## SrMg2Ag4 [I4/mmm], +3% uniaxial strain along [110]
r2SCAN results
remark: doubtful
density of states within about 0.2 eV of the Fermi energy: 0.333 states/eV per atom

## monoclinic ZrTiPd2Si4 [Pm], -1.5% (001) biaxial strain
LDA results
density of states within about 0.2 eV of the Fermi energy: 0.445 states/eV per atom

## orthorhombic Mg3Y2Co2 [Cmmm]
PBEsol results
density of states within about 0.2 eV of the Fermi energy: 0.739 states/eV per atom

## orthorhombic Mn2FePb3 [Cmmm]
LDA results
density of states within about 0.2 eV of the Fermi energy: 0.600 states/eV per atom
spin polarization around the Fermi energy: -23.79 %
G_VRH: 58.84 GPa
E_Hill: 150.2 GPa
largest on-site spin moment: 2.301 μ_B
orbital moment m_orb of the most strongly magnetic element: 0.082 μ_B

## L12 TiPd3, ε_biax = -3% in the (111) plane, all other strains zero
AM05 results
density of states within about 0.2 eV of the Fermi energy: 0.508 states/eV per atom
mean Fermi velocity ⟨vF⟩: 2.222 10⁵ m/s

## orthorhombic HfZr2Rh3 [Immm], -1% (001) biaxial strain
r2SCAN results
density of states within about 0.2 eV of the Fermi energy: 0.382 states/eV per atom
E_strain: 3.449 meV/atom
average in-plane stress (σxx + σyy)/2 (tensile > 0): -3.074 GPa

## rhombohedral tantalum(IV) sulfide (TaS2) [R-3m], under 6 GPa
MGGAC results
density of states within about 0.2 eV of the Fermi energy: 0.445 states/eV per atom
mean Fermi velocity ⟨vF⟩: 5.869 10⁵ m/s

## tetragonal TiCu4 [I4/m], ε_biax = +4.5% in the (001) plane, all other strains zero
BLYP results
density of states within about 0.2 eV of the Fermi energy: 0.555 states/eV per atom